Calculated properties

| formula | symmetry | method | remark | ΔE relative to R3c [meV per atom] |
|---|---|---|---|---|
| ScGaO3 | Pnma | PBE | - | 15.12 |
| lithium tantalate | No. 63 | PBE | doubtful: it includes the strain energy of another functional's geometry | 145.0 |
| paraelectric LN | - | SevenNet-l3i5 (machine-learned potential) | - | 30.11 |
| T2-phase sodium niobium oxide | - | WC | doubtful: it includes the strain energy of another functional's geometry | 12.06 |